At the HISS level, H interstitial defect in a low-density amorphous InGaZnO4 network (5.24 g cm⁻³) (168-atom sample no. 4, Fermi level at the conduction band minimum, against ½H2) (remark: a learned potential made the glass; not checked against measurements) shows a formation energy at the most stable site in charge state +1 of -0.68 eV, an E_form at the most stable site (q = -1, hydride only for q = -1) of 0.06 eV and a defect formation energy at the lowest-energy site (q = -1, OH beside two trapped electrons) of -0.62 eV.